First-principles data

We ran DFT-HSE06 on aluminate sodalite Al6Cd4O12S and found that its calculated maximum bandgap in the neighbourhood of the Fermi energy is 4.355 eV and its calculated HOMO-LUMO energy gap ΔE_HL is 4.355 eV.